Calculated properties

MgLu3O (space group Pmmm) was studied in HSE06, where its lowest q = 0 optical phonon frequency ν_opt (minus sign if imaginary) equals 72.34 1/cm. LaCo2SiAs (space group I4mm) was studied in r²SCAN, where its enthalpy of formation equals -0.74 eV atom⁻¹. Within HSE06, Nb2Pb (space group I4/mmm) is found to have an enthalpy of formation of 0.04 eV atom⁻¹. Within MACE-MPA-0 (machine-learned potential), YScIn6 (space group P4/mmm) is found to have a lowest q = 0 optical phonon frequency ν_opt (minus sign if imaginary) of 25.16 1/cm. IBr (space group P21/c) (at 4 GPa) was studied in r2SCAN+D3(BJ) (remark: without LO-TO splitting), where its highest phonon wavenumber at q = 0 (without LO–TO splitting) equals 233 1/cm. Within PET-OMat-S (machine-learned potential), Ga2AsSb (space group Cm) (+1.5% uniaxial strain along [100]) is found to have a lowest q = 0 optical phonon frequency ν_opt (minus sign if imaginary) of 46.21 1/cm. Within r2SCAN-L, ZnY3C (space group Pm-3m) is found to have a V/N of 23.0 Å³ per atom. Within PBEsol, Cs4BeSb2 (space group R-3m) is found to have a lowest q = 0 optical phonon frequency ν_opt (minus sign if imaginary) of 24.75 1/cm, a mean clamped-ion dielectric constant of 5.203 and an isotropically averaged refractive index n(λ → ∞) of 2.281. Within PBEsol+D3(BJ), CdMgSeTe (space group I2_12_12_1) is found to have a calculated smallest valence-to-conduction band gap at the same k-point of 1.315 eV. Within HSEsol, Ti2Al (space group P-62m) is found to have a V/N of 16.2 Å³ per atom. RbMg4Sb3 (space group P4/mmm) (at 2 GPa) was studied in LC-ωPBE+SOC, where its V/N equals 28.6 Å³ per atom. TiRu3 (space group Pm-3m) (on the lattice of TiCo3) was studied in PBEsol (remark: without LO-TO splitting), where its highest phonon wavenumber at q = 0 (without LO–TO splitting) equals 378 1/cm. Within HISS, Pd8SiGe3 (space group I4mm) is found to have a V/N of 15.0 Å³ per atom. B1 LiF (-1.6% biaxial strain in the (110) plane) was studied in LDA, where its strain energy equals 2.938 meV per atom and its mean in-plane stress σ∥ (positive = tensile) equals -3.178 GPa. Within vdW-DF-cx, ZrRuCu2 (space group P4/mmm) is found to have a density of states N(E) averaged over approximately EF ± 0.2 eV of 0.221 states/eV per atom and an average electron speed at the Fermi level of 4.105 10⁵ m/s. CdPbF6 (space group R-3) was studied in SevenNet-0 (machine-learned potential) (remark: doubtful: it relaxed to a cell whose proportions differ from the given one's by over 8%), where its enthalpy of formation equals -2.01 eV atom⁻¹. Within PET-MAD-S 1.6 (machine-learned potential), MgCd2SSe2 (space group P3m1) is found to have a lowest q = 0 optical phonon frequency ν_opt (minus sign if imaginary) of 55.88 1/cm. CuAu-type CuInS2 was studied in PBEsol, where its lowest q = 0 optical phonon frequency ν_opt (minus sign if imaginary) equals 65.38 1/cm. Within HLE17, HgScAu2Si2 (space group P-6m2) (+4.5% biaxial strain in the (0001) plane) is found to have a density of states N(E) averaged over approximately EF ± 0.2 eV of 0.322 states/eV per atom. Within r²SCAN, YNiCu (space group P-6m2) (remark: without LO-TO splitting) is found to have a highest phonon wavenumber at q = 0 (without LO–TO splitting) of 241 1/cm. Zr2MoPd (space group P4/mmm) was studied in PET-MAD-S 1.6 (machine-learned potential), where its V/N equals 18.7 Å³ per atom. NbW2Mo9 (space group Immm) (+1.5% biaxial strain in the (010) plane, other dimensions held) was studied in r²SCAN, where its calculated VBM–CBM gap equals 0.00 eV. Within PBEsol, Hf3C2 (space group P-3m1) (on the lattice of Sc3C2) is found to have a lowest q = 0 optical phonon frequency ν_opt (minus sign if imaginary) of 82.17 1/cm. Within mBEEF, In2AlBSb4 (space group Amm2) is found to have a calculated VBM–CBM gap of 0.00 eV.